Simulation summary

- EtSH adsorbed on bare Re(0001), coverage 0.95 per nm², intact: vdW-DF2 (remark: at best metastable, as a reacted form is lower in r2SCAN+rVV10) closest bonding distance of adsorbate S to surface Re 2.51 Å